First-principles data

Formula & System & Theory & Remark & Result \\
\hline
(N_O + H) near the a-SiO$_{2}$/a-InGaZnO$_{4}$ interface (model 2) & within non-crystalline InGaZnO$_{4}$, 3.5 Å from interface no. 2 & HISS & one site in one model; shallow levels aren't counted; the passivant doesn't stay bonded at the defect; includes a wider rearrangement of the stack; a more oxidized form may be more stable; a charge that is stable in HSE06 wasn't tried in r2SCAN; its depth differs with its charge & preferred charge state for a Fermi level at the valence band top of amorphous InGaZnO$_{4}$ 6 e; stable charge state at the CBM of amorphous InGaZnO$_{4}$ 0.00 e \\
N_O point defect close to the interface of amorphous Al$_{2}$O$_{3}$ on amorphous InGaZnO$_{4}$ & within non-crystalline InGaZnO$_{4}$, 6.5 Å from interface no. 1 & r²SCAN & one site in one model; shallow levels aren't counted; includes a wider rearrangement of the stack; a lower state of another sort isn't counted; its depth differs with its charge & preferred charge state for a Fermi level at the valence band top of amorphous InGaZnO$_{4}$ 7 e \\